Calculated properties

Within scalar-relativistic LDA, a single gas-phase pair of neutral S atoms (lowest electronic state found, relative to the separate atoms) (remark: not checked against measurements) is found to have an interaction energy (1.6 Å apart) of -3.655 eV and an interaction energy (1.8 Å apart) of -5.700 eV.
a single gas-phase pair of neutral S and Cs atoms (lowest electronic state found, relative to the separate atoms) was studied in scalar-relativistic PBE0 (remark: not checked against measurements), where its interaction energy (2 Å apart) equals 1.297 eV, its interaction energy (2.2 Å apart) equals -0.979 eV and its interaction energy (2.4 Å apart) equals -2.101 eV.
Within scalar-relativistic CCSD(T), a single gas-phase pair of neutral Sc and Sn atoms (lowest electronic state found, relative to the separate atoms) (remark: not checked against measurements) is found to have an interaction energy (1.3 Å apart) of 50.84 eV, an interaction energy (1.4 Å apart) of 34.33 eV, an interaction energy (1.5 Å apart) of 22.86 eV, an interaction energy (1.6 Å apart) of 15.14 eV, an interaction energy (1.8 Å apart) of 6.310 eV and an interaction energy (2 Å apart) of 2.151 eV.
Within scalar-relativistic ωB97M-V, a single gas-phase pair of neutral Ta and Bi atoms (lowest electronic state found, relative to the separate atoms) (remark: not checked against measurements) is found to have an interaction energy (0.45 Å apart) of 7969.5 eV, an interaction energy (0.5 Å apart) of 5539.7 eV, an interaction energy (0.6 Å apart) of 2859.0 eV, an interaction energy (0.7 Å apart) of 1593.1 eV, an interaction energy (0.8 Å apart) of 929.1 eV and an interaction energy (0.9 Å apart) of 563.0 eV.
an isolated pair of neutral S and Zn atoms (lowest electronic state found, relative to the separate atoms) was studied in scalar-relativistic ωB97M-V (remark: not checked against measurements), where its interaction energy (0.2 Å apart) equals 9092.2 eV, its interaction energy (0.25 Å apart) equals 5678.0 eV, its interaction energy (0.3 Å apart) equals 3682.4 eV, its interaction energy (0.35 Å apart) equals 2470.7 eV, its interaction energy (0.4 Å apart) equals 1724.8 eV and its interaction energy (0.45 Å apart) equals 1250.8 eV.
Within scalar-relativistic LDA, an isolated pair of neutral Zn and Au atoms (lowest electronic state found, relative to the separate atoms) (remark: not checked against measurements) is found to have an interaction energy (1.4 Å apart) of 28.29 eV, an interaction energy (1.5 Å apart) of 17.04 eV, an interaction energy (1.6 Å apart) of 9.817 eV, an interaction energy (1.8 Å apart) of 2.285 eV, an interaction energy (2 Å apart) of -0.605 eV and an interaction energy (2.2 Å apart) of -1.524 eV.
a single gas-phase pair of neutral Ga and Ge atoms (lowest electronic state found, relative to the separate atoms) was studied in scalar-relativistic CCSD(T) (remark: not checked against measurements), where its interaction energy (1.3 Å apart) equals 25.17 eV, its interaction energy (1.4 Å apart) equals 15.87 eV, its interaction energy (1.5 Å apart) equals 9.723 eV, its interaction energy (1.6 Å apart) equals 5.653 eV, its interaction energy (1.8 Å apart) equals 1.172 eV and its interaction energy (2 Å apart) equals -0.955 eV.
Within scalar-relativistic CCSD(T), a single gas-phase pair of neutral Ge and Zr atoms (lowest electronic state found, relative to the separate atoms) (remark: not checked against measurements) is found to have an interaction energy (0.4 Å apart) of 3825.0 eV, an interaction energy (0.45 Å apart) of 2733.3 eV, an interaction energy (0.5 Å apart) of 2021.4 eV, an interaction energy (0.6 Å apart) of 1093.9 eV, an interaction energy (0.7 Å apart) of 610.2 eV and an interaction energy (0.8 Å apart) of 365.5 eV.
a single gas-phase pair of neutral B and Rb atoms (lowest electronic state found, relative to the separate atoms) was studied in scalar-relativistic r²SCAN (remark: not checked against measurements), where its interaction energy (0.125 Å apart) equals 8775.7 eV, its interaction energy (0.15 Å apart) equals 6332.9 eV, its interaction energy (0.2 Å apart) equals 3650.4 eV, its interaction energy (0.25 Å apart) equals 2345.4 eV, its interaction energy (0.3 Å apart) equals 1617.1 eV and its interaction energy (0.35 Å apart) equals 1137.5 eV.
Within scalar-relativistic LDA, an isolated pair of neutral Ca and Xe atoms (lowest electronic state found, relative to the separate atoms) (remark: not checked against measurements) is found to have an interaction energy (0.6 Å apart) of 1045.5 eV, an interaction energy (0.7 Å apart) of 628.9 eV, an interaction energy (0.8 Å apart) of 405.4 eV, an interaction energy (0.9 Å apart) of 274.9 eV, an interaction energy (1 Å apart) of 191.1 eV and an interaction energy (1.1 Å apart) of 133.3 eV.
Within scalar-relativistic r²SCAN, an isolated pair of neutral Co and Te atoms (lowest electronic state found, relative to the separate atoms) (remark: not checked against measurements) is found to have an interaction energy (0.7 Å apart) of 655.2 eV, an interaction energy (0.8 Å apart) of 401.7 eV and an interaction energy (0.9 Å apart) of 253.0 eV.
Within scalar-relativistic ωB97M-V, a single gas-phase pair of neutral P and Lu atoms (lowest electronic state found, relative to the separate atoms) (remark: not checked against measurements) is found to have an interaction energy (1.2 Å apart) of 48.28 eV, an interaction energy (1.3 Å apart) of 30.81 eV, an interaction energy (1.4 Å apart) of 19.76 eV, an interaction energy (1.5 Å apart) of 12.55 eV, an interaction energy (1.6 Å apart) of 7.493 eV and an interaction energy (1.8 Å apart) of 1.228 eV.
Within scalar-relativistic r²SCAN, a single gas-phase pair of neutral Se and Rh atoms (lowest electronic state found, relative to the separate atoms) (remark: not checked against measurements) is found to have an interaction energy (1.3 Å apart) of 38.43 eV, an interaction energy (1.4 Å apart) of 22.55 eV, an interaction energy (1.5 Å apart) of 12.40 eV, an interaction energy (1.6 Å apart) of 6.000 eV, an interaction energy (1.8 Å apart) of -0.627 eV and an interaction energy (2 Å apart) of -2.952 eV.
Within scalar-relativistic CCSD(T), a single gas-phase pair of neutral Ni and Br atoms (lowest electronic state found, relative to the separate atoms) (remark: not checked against measurements) is found to have an interaction energy (0.9 Å apart) of 167.1 eV, an interaction energy (1 Å apart) of 99.05 eV, an interaction energy (1.1 Å apart) of 60.50 eV, an interaction energy (1.2 Å apart) of 36.80 eV, an interaction energy (1.3 Å apart) of 21.98 eV and an interaction energy (1.4 Å apart) of 12.50 eV.
Within scalar-relativistic PBE0, a single gas-phase pair of neutral C and O atoms (lowest electronic state found, relative to the separate atoms) (remark: not checked against measurements) is found to have an interaction energy (0.25 Å apart) of 744.2 eV, an interaction energy (0.3 Å apart) of 507.4 eV, an interaction energy (0.35 Å apart) of 365.9 eV, an interaction energy (0.4 Å apart) of 268.7 eV, an interaction energy (0.45 Å apart) of 194.0 eV and an interaction energy (0.5 Å apart) of 136.7 eV.
a single gas-phase pair of neutral Ne and Xe atoms (lowest electronic state found, relative to the separate atoms) was studied in scalar-relativistic LDA (remark: the same calculation in r2SCAN missed its lab check on noble gases' repulsion below 80 eV), where its interaction energy (1.1 Å apart) equals 60.58 eV, its interaction energy (1.2 Å apart) equals 40.67 eV, its interaction energy (1.3 Å apart) equals 28.28 eV, its interaction energy (1.4 Å apart) equals 20.24 eV, its interaction energy (1.5 Å apart) equals 14.73 eV and its interaction energy (1.6 Å apart) equals 10.77 eV.
a single gas-phase pair of neutral K and Pd atoms (lowest electronic state found, relative to the separate atoms) was studied in scalar-relativistic r²SCAN (remark: not checked against measurements), where its interaction energy (1.2 Å apart) equals 46.66 eV, its interaction energy (1.3 Å apart) equals 29.50 eV, its interaction energy (1.4 Å apart) equals 18.26 eV, its interaction energy (1.5 Å apart) equals 10.94 eV, its interaction energy (1.6 Å apart) equals 6.246 eV and its interaction energy (1.8 Å apart) equals 1.428 eV.
Within scalar-relativistic LDA, a single gas-phase pair of neutral Ca and Au atoms (lowest electronic state found, relative to the separate atoms) (remark: not checked against measurements) is found to have an interaction energy (0.7 Å apart) of 688.5 eV, an interaction energy (0.8 Å apart) of 404.9 eV, an interaction energy (0.9 Å apart) of 245.5 eV, an interaction energy (1 Å apart) of 153.1 eV, an interaction energy (1.1 Å apart) of 97.09 eV and an interaction energy (1.2 Å apart) of 61.83 eV.
Within scalar-relativistic r²SCAN, a single gas-phase pair of neutral Si and As atoms (lowest electronic state found, relative to the separate atoms) (remark: not checked against measurements) is found to have an interaction energy (1.1 Å apart) of 48.97 eV, an interaction energy (1.2 Å apart) of 31.87 eV, an interaction energy (1.3 Å apart) of 19.92 eV, an interaction energy (1.4 Å apart) of 11.55 eV, an interaction energy (1.5 Å apart) of 5.783 eV and an interaction energy (1.6 Å apart) of 1.919 eV.
a single gas-phase pair of neutral S and Zr atoms (lowest electronic state found, relative to the separate atoms) was studied in scalar-relativistic MP2 (remark: not checked against measurements), where its interaction energy (0.2 Å apart) equals 11613.9 eV, its interaction energy (0.25 Å apart) equals 7107.8 eV, its interaction energy (0.3 Å apart) equals 4646.9 eV, its interaction energy (0.35 Å apart) equals 3222.5 eV, its interaction energy (0.4 Å apart) equals 2327.4 eV and its interaction energy (0.45 Å apart) equals 1671.1 eV.
an isolated pair of neutral Cl and Se atoms (lowest electronic state found, relative to the separate atoms) was studied in scalar-relativistic Hartree-Fock (remark: not checked against measurements), where its interaction energy (0.2 Å apart) equals 10768.3 eV, its interaction energy (0.25 Å apart) equals 6608.1 eV, its interaction energy (0.3 Å apart) equals 4282.2 eV, its interaction energy (0.35 Å apart) equals 2927.0 eV, its interaction energy (0.4 Å apart) equals 2097.9 eV and its interaction energy (0.45 Å apart) equals 1553.4 eV.
Within scalar-relativistic PBE0, a single gas-phase pair of neutral Rh and W atoms (lowest electronic state found, relative to the separate atoms) (remark: not checked against measurements) is found to have an interaction energy (0.4 Å apart) of 7525.6 eV, an interaction energy (0.45 Å apart) of 5217.8 eV, an interaction energy (0.5 Å apart) of 3673.7 eV, an interaction energy (0.6 Å apart) of 1965.0 eV, an interaction energy (0.7 Å apart) of 1119.4 eV and an interaction energy (0.8 Å apart) of 649.8 eV.
Within scalar-relativistic CCSD(T), a single gas-phase pair of neutral V and Au atoms (lowest electronic state found, relative to the separate atoms) (remark: not checked against measurements) is found to have an interaction energy (0.8 Å apart) of 420.7 eV, an interaction energy (0.9 Å apart) of 252.5 eV, an interaction energy (1 Å apart) of 155.6 eV, an interaction energy (1.1 Å apart) of 97.27 eV, an interaction energy (1.2 Å apart) of 61.33 eV and an interaction energy (1.3 Å apart) of 38.82 eV.
a single gas-phase pair of neutral Mo and Hg atoms (lowest electronic state found, relative to the separate atoms) was studied in scalar-relativistic PBE0 (remark: not checked against measurements), where its interaction energy (0.9 Å apart) equals 439.1 eV, its interaction energy (1 Å apart) equals 273.0 eV, its interaction energy (1.1 Å apart) equals 174.2 eV, its interaction energy (1.2 Å apart) equals 113.8 eV, its interaction energy (1.3 Å apart) equals 76.00 eV and its interaction energy (1.4 Å apart) equals 51.57 eV.
Within scalar-relativistic CCSD(T), an isolated pair of neutral F and Br atoms (lowest electronic state found, relative to the separate atoms) (remark: not checked against measurements) is found to have an interaction energy (1.6 Å apart) of -2.184 eV.
a single gas-phase pair of neutral Hg and Tl atoms (lowest electronic state found, relative to the separate atoms) was studied in scalar-relativistic Hartree-Fock (remark: not checked against measurements; lacks spin-orbit coupling, which matters here), where its interaction energy (1.2 Å apart) equals 177.1 eV, its interaction energy (1.3 Å apart) equals 117.8 eV, its interaction energy (1.4 Å apart) equals 77.98 eV, its interaction energy (1.5 Å apart) equals 51.85 eV, its interaction energy (1.6 Å apart) equals 34.73 eV and its interaction energy (1.8 Å apart) equals 15.69 eV.
a single gas-phase pair of neutral O and Zr atoms (lowest electronic state found, relative to the separate atoms) was studied in scalar-relativistic CCSD(T) (remark: not checked against measurements), where its interaction energy (0.8 Å apart) equals 122.8 eV, its interaction energy (0.9 Å apart) equals 67.82 eV, its interaction energy (1 Å apart) equals 36.58 eV, its interaction energy (1.1 Å apart) equals 18.42 eV, its interaction energy (1.2 Å apart) equals 7.246 eV and its interaction energy (1.3 Å apart) equals 0.321 eV.
a single gas-phase pair of neutral Ar and Rb atoms (lowest electronic state found, relative to the separate atoms) was studied in scalar-relativistic MP2 (remark: not checked against measurements), where its interaction energy (0.9 Å apart) equals 207.4 eV, its interaction energy (1 Å apart) equals 141.0 eV, its interaction energy (1.1 Å apart) equals 97.55 eV, its interaction energy (1.2 Å apart) equals 69.55 eV, its interaction energy (1.3 Å apart) equals 50.72 eV and its interaction energy (1.4 Å apart) equals 37.56 eV.
a single gas-phase pair of neutral F and Zr atoms (lowest electronic state found, relative to the separate atoms) was studied in scalar-relativistic MP2 (remark: not checked against measurements), where its interaction energy (0.7 Å apart) equals 239.3 eV, its interaction energy (0.8 Å apart) equals 135.4 eV, its interaction energy (0.9 Å apart) equals 78.07 eV, its interaction energy (1 Å apart) equals 45.50 eV, its interaction energy (1.1 Å apart) equals 25.87 eV and its interaction energy (1.2 Å apart) equals 13.24 eV.
a single gas-phase pair of neutral He and Zn atoms (lowest electronic state found, relative to the separate atoms) was studied in scalar-relativistic r²SCAN (remark: not checked against measurements), where its interaction energy (0.25 Å apart) equals 791.4 eV, its interaction energy (0.3 Å apart) equals 511.4 eV, its interaction energy (0.35 Å apart) equals 345.9 eV, its interaction energy (0.4 Å apart) equals 243.8 eV, its interaction energy (0.45 Å apart) equals 178.1 eV and its interaction energy (0.5 Å apart) equals 133.9 eV.
Within scalar-relativistic LDA, an isolated pair of neutral Ga and Br atoms (lowest electronic state found, relative to the separate atoms) (remark: not checked against measurements) is found to have an interaction energy (0.25 Å apart) of 10964.8 eV, an interaction energy (0.3 Å apart) of 7146.1 eV, an interaction energy (0.35 Å apart) of 4735.4 eV, an interaction energy (0.4 Å apart) of 3291.0 eV, an interaction energy (0.45 Å apart) of 2359.7 eV and an interaction energy (0.5 Å apart) of 1715.4 eV.
a single gas-phase pair of neutral Br and Pb atoms (lowest electronic state found, relative to the separate atoms) was studied in scalar-relativistic Hartree-Fock (remark: not checked against measurements; lacks spin-orbit coupling, which matters here), where its interaction energy (1.8 Å apart) equals 8.626 eV, its interaction energy (2 Å apart) equals 2.281 eV, its interaction energy (2.2 Å apart) equals -0.630 eV and its interaction energy (2.4 Å apart) equals -1.819 eV.